unsupported (101) nanosheet comprising 6 cationic layers of t-ZrO2 (P42/nmc), indexed on a 3.6 × 3.6 × 5.2 Å cell, with 2 H2O taken up on each face, doped with 2 N for O and 1 O vacancy per 45 Å² cell, dopants in the second cation layer | LDA on r2SCAN+rVV10 geometries (remark: not checked against measurements; includes a lasting rearrangement of the host) | N solution energy E_sol (NH3 as source, H2O as by-product) 2.365 eV per N
magnesium oxide in Fm-3m, Ga substituting for Mg (GaMg), net charge +1 e | PBEsol (partly with r2SCAN force constants) + T-matrix (remark: not checked against measurements; the defect's scattering is probably a little low; a charged defect's resonance can depend on the cell's size) | frequency of the lowest phonon-scattering resonance, sharp or broad, determined from scattering phase shifts 5.9 THz
clean (111)-oriented copper surface, one impact of a neutral 50 eV Ar atom, incidence: normal, impact parameters: 1.39 Å and 1.43 Å (two first-layer Cu atoms), slab temperature: 0 K, depth origin: topmost host atom, positive downward | r2SCAN molecular dynamics (remark: one trajectory, not a mean) | potential energy change ΔV at 0.8 fs along the trajectory -0.03 eV | potential energy change ΔV at 5 fs along the trajectory 0.01 eV | potential energy change ΔV at 9.2 fs along the trajectory 0.37 eV | potential energy change ΔV at 13.4 fs along the trajectory 1.92 eV | potential energy change ΔV at 17.8 fs along the trajectory 7.60 eV | potential energy change ΔV at 22.7 fs along the trajectory 20.72 eV
amorphous In-Ga-Zn-O (In:Ga:Zn = 1:3:2), O atom (bonded to 2 Ga and 1 Zn; 2.87 Å from the defect) at an O vacancy (charge 0; the missing O was bonded to 2 Ga and 2 Zn; nearest metals Zn at 1.5 Å, Ga at 1.5 Å, Zn at 2.3 Å, Ga at 2.3 Å and Ga at 3.5 Å) | LAK on r2SCAN geometries (remark: such values missed their lab check; a learned potential made the glass) | ¹⁷O quadrupole coupling constant (C_Q) 4.30 MHz
indium oxide in Ia-3, C-type structure, uniaxial tensile stress along [110] | PBEsol (remark: not checked against measurements; earlier instabilities weren't tested) | engineering strain corresponding to the ideal tensile strength 15 %
niobium carbide in Fm-3m, interstitial Ta diffusion | r2SCAN | Q_Bader(Ta), lowest-energy state 1.97 e | Ta magnetic moment in the lowest-energy configuration 0 μ_B | defect-induced volume change upon relaxation, lowest-energy state 26.5 Å³ | closest Ta-C contact in the lowest-energy structure 2.17 Å
rutile tin dioxide, Zn–H defect pair (Zn(Sn)–H(i)), charge 0, spin 1/2, about C1 symmetry, nucleus: Sn with 6 O at 2.01 to 2.15 Å, 2.15 Å from the atom with the most spin | PBEsol on HSE06 geometries (remark: the isotropic part lacks core polarization) | a_iso(¹¹⁹Sn) 169 MHz | anisotropic ¹¹⁹Sn hyperfine coupling constant b (A∥ = a + 2b) 3.79 MHz
reaction Ni(CH2CHCH2)(Cp)* → Ni(CH2CHCH2)* + (Cp)* on Si-terminated NiSi2(111) precovered with 5.2 I per nm², in-plane cell area 1.15 nm² | rev-vdW-DF2 (remark: this method missed its lab check on clean surfaces' barriers; DFT didn't follow the whole path) | activation energy from the adsorbed reactant 0.99 eV